According to r2SCAN, a titanium–carbon defect pair (Ti_Si–C_i) in 4H-silicon carbide (4H polytype, charge 0, Cs symmetry, local vibrational mode: the 3rd highest of 3, mostly of atoms other than the defect's C, in a phonon gap) (remark: its lab check passed, but had no case like this) has a change in harmonic wavenumber when the defect's carbon-12 atom is replaced by carbon-13 of -1.1 cm^-1 and a ¹²C→¹³C isotope shift of the harmonic frequency for one C atom 1.34 Å from the defect's C of -14.6 cm^-1.

According to PBEsol (partly with r2SCAN force constants) + T-matrix, a gold atom occupying an aluminum lattice site (Au_Al) in w-aluminum nitride (charge state +1, 3 unpaired electrons) (remark: not checked against measurements; the defect's scattering is probably a little low; a weak resonance can come from the cell's size; leaves out scattering by the defect's spin or reorientation; from a small supercell, whose images affect the defect strongly) has a phonon frequency at the scattering resonance of 2.2 THz.

At the r2SCAN+rVV10 level, phenylphosphonic acid adsorbed on bare Mo(110) slab (1.12 nm² supercell) shows a change in the surface-normal dipole moment per cell on adsorption, positive if its positive end is on the vacuum side of 0.81 e Å, an adsorption-induced work function change of -1.35 eV, a zero-point energy correction to the adsorption energy of -0.11 eV and a harmonic entropy change of adsorption, ΔS_ads(250 °C, 1 bar) of -231 J/(mol K).

According to HSE06//r2SCAN+rVV10, the H-terminated Si(111) surface, one H atop each top Si atom, after F substitution of 5.2 H nm⁻² (1.15 nm² surface cell) (remark: r2SCAN+rVV10 missed its lab check on level shifts) has a ΔE_vac vs. the unmodified surface (referenced to the potential deep in the slab) of 1.33 eV.

According to HSE06 on r2SCAN geometries, an O atom (bonded to 1 In, 1 Ga and 1 Zn; 2.95 Å from the defect) at an O vacancy (charge +2; the missing O was bonded to 3 In and 1 Zn; nearest metals In at 2.1 Å, Zn at 2.2 Å, In at 2.4 Å, In at 2.9 Å and Ga at 3.0 Å) in amorphous InGaZnO4 (remark: such values missed their lab check; a learned potential made the glass) has a ¹⁷O quadrupole coupling C_Q (eQV_zz/h) of 4.87 MHz.

At the r2SCAN+rVV10 level, Pt(MeCp)Me3 adsorbed on bare W(110) (intact molecule, surface coverage 0.88 nm^-2) (remark: partly dissociated, with a bond stretched by over 18%; at best metastable, as a reacted form is lower in r2SCAN+rVV10) shows a Bader charge on the adsorbate (net, positive for electron loss) of -1.64 e and an adsorption-induced work function change of -1.40 eV.

At the PBEsol level, AlN (wurtzite), B content 6.25% of cation sites (relaxed lattice parameters and positions (zero stress), one Al45B3N48 SQS, no configurational averaging) (remark: the same calculation in r2SCAN+rVV10 missed its lab check) shows a high-frequency relative permittivity ε∞ perpendicular to c of 4.60 and an electronic dielectric constant along [0001] of 4.83.

According to r2SCAN+rVV10 on rescaled rev-vdW-DF2 geometries, Al/Rh-terminated RhAl(110) with one Rh atom 2.3 Å below the surface replaced by Mo (remark: the same calculation in rev-vdW-DF2 missed its lab check on pure metals) has an E_sub (Mo replacing Rh, solid Mo and Rh as references) of 3.15 eV and a solute segregation energy (zero at the corresponding site 4.3 Å deep, negative where this site is more stable) of 0.28 eV.

At the PBE0-D3(BJ)//ωB97X-D3(BJ) level, the gas-phase negative-ion formation process TiI + e⁻ → I + Ti⁻ (remark: not checked against measurements; includes a large, rough spin-orbit shift) shows a minimum energy thermochemically required for the reaction at 0 K of 2.95 eV.

At the optB88-vdW//r2SCAN+rVV10 level, a full inhibitor layer of ethanol (bound by EtOH → C2H5O* + ½ H2) on bare Cu(111) slab (1.48 nm² surface unit cell, packing density 4.7 molecules/nm²) (remark: r2SCAN+rVV10 missed its lab check on layers' densities and losses) shows a total reaction energy of the layer divided by its number of molecules of -0.35 eV and a reaction energy for refilling the vacancy left by the most weakly bound molecule of -0.26 eV.

According to RPBE//rev-vdW-DF2, the dissociation of adsorbed CH3CH into adsorbed CH3C and H on the N/Ti-terminated TiN(100) surface (remark: not checked against measurements) has a reaction energy at infinite separation of the adsorbed species of 0.75 eV.

According to PBEsol, antisite disorder in Ru2Al3 [I4/mmm] (long-range order parameter 0.75, where 1 is ordered and 0 random) has a typical nearest-neighbour Ru–Ru separation of 2.76 Å, a typical shortest Ru–Al distance for each Ru atom of 2.49 Å and a typical nearest-neighbour Al–Al separation of 2.66 Å.

At the ωB97X-V level, the transition state for the gas-phase addition reaction WOF4 + CH3OH → W(CH3O)(OH)F4 (on the singlet potential energy surface) shows an unsigned imaginary frequency νi of 1441 cm^-1 and a Hirshfeld charge of the first reactant fragment of -0.12 e.

According to r2SCAN + T-matrix and Boltzmann transport, an yttrium atom occupying a zinc lattice site (Y_Zn) in wurtzite zinc oxide (net charge +1 per defect, number density 1 x 10^20/cm^3, scattering by free charge carriers excluded) (remark: this method missed its lab check on dopants that give free carriers; the defect's scattering is probably a little low; the longest shear waves are probably too slow) has a defect contribution to the mean phonon scattering rate at 0.5 THz of 0.69 ns⁻¹ and a defect contribution to the mean phonon scattering rate at 1 THz of 12 ns⁻¹.

At the r2SCAN level, a free-standing 1.24 nm thick (111) film of NiSi2 [Fm-3m] (12 atomic layers, both faces Si-terminated and cut 0.78 Å above the next Ni layer, with 8 O atoms/nm² adsorbed in an ordered layer on the top face) shows an O height above the topmost atom of the film of 1.01 Å and a d_min(O_ads–Si) of 1.59 Å.

At the ωB97M-V/SMD//B3LYP-D4 level, the second transition state (TS2) in the mechanism by which HF cleaves the Si–N bond of Si(OH)3-NHBH2 (a cluster representing SiBN) in water (3 further explicit waters, etchant at 1 mol/L, associative path; at this point: Si-N breaks and H transfer) shows a Wiberg bond order (WBO) of the silicon–nitrogen bond to the leaving group of 0.47, an IAO partial charge of the central Si of 1.90 e and a leaving-nitrogen IAO charge of -0.92 e.

At the PBEsol on HSE06 geometries level, a magnesium vacancy (V_Mg) in MgO (magnesium oxide) [Fm-3m, cubic] (charge +2, spin 2, about D4h symmetry, nucleus: O with 5 Mg at 2.07 to 2.10 Å, 3.0 Å from the atom with the most spin, mean of 2 alike) (remark: HSE06, which gave the structure, may spread the hole too far; not a gapped ground state in this method) shows a ¹⁷O isotropic hyperfine coupling constant of -3.37 MHz, an anisotropic part b of the ¹⁷O hyperfine interaction (A∥ = a_iso + 2b) of -6.16 MHz, a ¹⁷O quadrupole coupling constant of -2.07 MHz and an integrated spin magnetization in the atom's Voronoi volume of 0.270 electrons.

At the ωB97M-V//r2SCAN+rVV10 level, the reaction O-AlMe(OiPr)* + H → O-AlMe(OCMe2)* + H2 (hydrogen abstraction by a radical; following O-H* + AlMe2(OiPr) → O-AlMe(OiPr)* + CH4; the grafted Al is bonded to one O and one OH of the surface) on alpha-cristobalite SiO2 (101) surface, single silanol coverage 4.9 /nm² (1.63 nm² surface cell) (remark: not checked against measurements) shows an adsorption energy prior to reaction, negative for binding of 0.17 eV, a reaction energy from separated reactants to separated products of -0.36 eV, an energy of reaction from isolated reactants to adsorbed products, before any product desorbs of -0.43 eV and a desorption energy of the volatile product of 0.07 eV.

According to PBE0-D3(BJ)//ωB97X-D3(BJ), gaseous Ni(O)H⁺ (triplet, rearranged, cation of: hydridooxonickel) (remark: the singlet is spin-contaminated, so the true gap is probably about twice this) has a ΔE_elec(singlet − triplet) of 0.45 eV.

According to r2SCAN, an O atom (bonded to 1 In and 2 Ga; 3.94 Å from the defect) at an O vacancy holding one H (charge +1; as H on metal; the missing O was bonded to 4 Ga; nearest metals Ga at 1.8 Å, Ga at 2.0 Å, Ga at 2.2 Å, Ga at 2.2 Å and Ga at 3.3 Å) in a-InGaO (In:Ga = 1:2) (remark: not checked against measurements; a learned potential made the glass; without the cell's charged background, about 0.2 eV higher per unit of positive charge; with the core hole its sign may differ) has an initial-state O 1s binding energy relative to the average for oxygen in the defect-free film of 0.40 eV and a defect-induced initial-state shift in the O 1s binding energy of the same atom of 0.56 eV.

According to optB88-vdW//rev-vdW-DF2, the reaction C2H6* → C2H5* + H* on Si-terminated ZrSi2(021) (axes c < a < b) (remark: the same calculation in rev-vdW-DF2 missed its lab check; the barrier may be too low, as DFT didn't follow the whole path) has a forward barrier Ea,fwd, referenced to the adsorbed reactant of 1.25 eV and an ETS − E(gas-phase reactant) of 0.99 eV.

According to HSE06 on r2SCAN geometries, an O atom (bonded to 3 Ga; 2.90 Å from the defect) at interstitial H (charge -1; as H on metal; nearest metals Ga at 1.6 Å, Ga at 2.6 Å, Ga at 3.1 Å, Ga at 3.2 Å and Ga at 3.3 Å) in amorphous In-Ga oxide (In:Ga = 1:5) (remark: such values missed their lab check; a learned potential made the glass; usually not the lowest form at this charge) has a ¹⁷O quadrupole coupling C_Q (eQV_zz/h) of 4.74 MHz.

At the r2SCAN + spin-orbit coupling level, ZrOsSi [Pnma] (r2SCAN structure, axes b < a < c) (remark: it has a gap, or nearly one, in some functional, so may be no metal) shows a ρ₀λ product along a (constant mean free path approximation) of 158 ×10⁻¹⁶ Ω m², a ρ₀λ product along b (constant mean free path approximation) of 171 ×10⁻¹⁶ Ω m², a product of bulk resistivity and electron mean free path for current along c, with constant mean free path of 126 ×10⁻¹⁶ Ω m² and a product of bulk resistivity and electron mean free path ρ0λ (constant λ, conductivity averaged over directions) of 149 ×10⁻¹⁶ Ω m².

According to HSE06 (relaxed in HSE06), interstitial H in amorphous In-Ga-Zn oxide (In:Ga:Zn = 2:3:1) (mean over samples) (remark: a learned potential made the glass; the activation energy is too high, to judge by measurements) has a percolation barrier for migration, referenced to the deepest site, charge +1 of 1.44 eV.

According to transition-state theory on HSE06-D3(BJ)//r2SCAN+rVV10, H2O adsorbed on a full inhibitor layer of acetylacetone (enol) (bound by Hacac + OH* → C5H7O2* + H2O; 2.8 per nm²) on Cu2O(100) with 5.6 bridging OH/nm² (model of native copper oxide) (1.43 nm² supercell) (remark: r2SCAN+rVV10 missed its lab check on layers' densities and losses) has an activation energy of non-dissociative desorption at 250 °C (Arrhenius) of 0.36 eV, a log10 of the molecular desorption rate constant in s⁻¹ at 150 °C of 12.0 and a log10 of the molecular desorption rate constant in s⁻¹ at 250 °C of 12.9.

According to r2SCAN+rVV10, a cluster of 4 Pt atoms on the clean W termination of WC(0001) (best structure from the search, no reaction with the substrate) (remark: this method missed its lab check; a larger cell may hold a lower, longer shape) has a −E_form per atom of the adsorbed cluster, relative to isolated adatoms (positive = stable) of 0.11 eV, an E_detach (one atom to an isolated adatom) of 0.20 eV, a formation energy per metal atom (reference: bulk metal) of -0.70 eV, a binding energy per atom relative to free atoms (positive = bound) of 6.81 eV and an energy to split into supported clusters of 2 and 2 atoms of 0.36 eV.

At the r2SCAN+rVV10 level, Mg-Hf co-doped wurtzite Al0.67Sc0.33N with 2.08% Mg and 2.08% Hf on the cation sites (relaxed lattice parameters and positions (zero stress), one Al30Sc16HfMgN48 SQS, no configurational averaging) shows a piezoelectrically stiffened longitudinal sound velocity along the c axis of 8.48 km s⁻¹.

According to ωB97M-V//r2SCAN+rVV10, the reaction O-H* + HfI4 → O-HfI3* + HI at a full inhibitor layer of trimethoxy(propyl)silane (bound by Si(nPr)(OMe)3 + H* → SiC5H13O2* + CH4O; 2.5 per nm²) on amorphous HfO2 film surface with an areal OH density of 6.7/nm² (1.19 nm² supercell) (remark: not checked against measurements; one patch of a glass that a learned potential made; the separated products may be too high) has a reaction energy from the separated reactants to the separated products of -0.95 eV.

According to CCSD(T)//ωB97X-D3(BJ), the gas-phase dissociative ionization e⁻ + GaH2(OiPr) → GaH(OiPr) + H⁺ + 2 e⁻ (remark: not checked against measurements) has a minimum energy thermochemically required for the reaction at 0 K of 17.02 eV.

According to B3LYP-D4/C-PCM with 12 explicit outer waters, [Cu(NO3)(OH)(H2O)3] in water (square pyramidal, doublet, ligand bound by 1 O; ligand, in any protonation state: nitrate) has an average distance from copper to the oxygen donor atoms of the ligand of 2.039 Å, a Cu–O(H) bond length (avg.) of 1.926 Å, a d_avg(Cu–OH₂) of 2.145 Å, a hydrogen-bond number NHB (donor: solute, acceptor: outer waters) of 7 and a nHB accepted from outer-shell waters of 6.

At the PBEsol (partly with r2SCAN force constants) + T-matrix and Boltzmann transport level, an antimony atom occupying an aluminum lattice site (Sb_Al) in zinc-blende aluminum arsenide (defect charge +2, carrier-phonon scattering not included) (remark: the same calculation in r2SCAN missed its lab check on dopants that give free carriers; the defect's scattering is probably a little low; from a small supercell, whose images affect the defect strongly) shows a threshold defect concentration (10% decrease in lattice thermal conductivity κ_lat, 300 K) of 4.4e+18 cm^-3 and a threshold defect concentration (50% decrease in lattice thermal conductivity κ_lat, 300 K) of 6.3e+19 cm^-3.

According to r2SCAN, orthorhombic Pca2_1 Hf0.5Zr0.5O2 with Y and Ga on 6.25% and 6.25% of the cation sites and compensating V_O on 3.12% of the O sites (fully relaxed, one Hf14Zr14Y2Ga2O62 SQS, lowest unconstrained polarization switching pathway found for 32 f.u.) (remark: not checked against measurements) has a barrier height for polarization switching of 40.1 meV per formula unit.